When the neutral copper vacancy in CdCu2GeTeSe3 (Cm) is calculated with r²SCAN+rVV10, the change in net magnetic moment per vacancy is 0.00 μB.